First-principles data

## rutile TiO₂ (301)[010] symmetric tilt grain boundary
DFT (r2SCAN) results
remark: not checked against measurements; may depend on the cell's size
separation work with plain, relaxed crystal surfaces as the final state: 2.15 J m⁻²

## the Σ33 (118)[1-10] symmetric tilt grain boundary in bcc W
DFT (r2SCAN) results
remark: not checked against measurements
separation work with plain, relaxed crystal surfaces as the final state: 5.85 J m⁻²
bulk cleavage energy on the grain boundary planes: 8.42 J m⁻²

## Σ5 (430)/(100)[001] asymmetric tilt grain boundary in diamond-cubic Si
DFT (r2SCAN) results
remark: not checked against measurements
separation work with plain, relaxed crystal surfaces as the final state: 3.59 J m⁻²
bulk cleavage energy on the grain boundary planes: 4.03 J m⁻²

## the (22-45) twin boundary in WC-type TaN
DFT (r2SCAN) results
remark: not checked against measurements; a lower structure may exist
separation work with plain, relaxed crystal surfaces as the final state: 3.46 J m⁻²

## Σ59 (553)[1-10] symmetric tilt grain boundary in rock-salt MgO
DFT (r2SCAN) results
remark: not checked against measurements
separation work with plain, relaxed crystal surfaces as the final state: 5.40 J m⁻²
bulk cleavage energy on the grain boundary planes: 7.80 J m⁻²

## the (21-32) twin boundary in hcp Hf
DFT (r2SCAN) results
remark: not checked against measurements; may depend on the cell's size; the boundary is a wide layer
separation work with plain, relaxed crystal surfaces as the final state: 3.22 J m⁻²

## (11-26)[1-100] STGB in hcp Zr
DFT (r2SCAN) results
remark: not checked against measurements; r2SCAN puts another bulk phase lower; a lower structure may exist; may depend on the cell's size
separation work with plain, relaxed crystal surfaces as the final state: 3.23 J m⁻²

## Σ25 (430)[001] symmetric tilt grain boundary in rock-salt TiN
DFT (r2SCAN) results
remark: not checked against measurements
separation work with plain, relaxed crystal surfaces as the final state: 3.39 J m⁻²
bulk cleavage energy on the grain boundary planes: 5.32 J m⁻²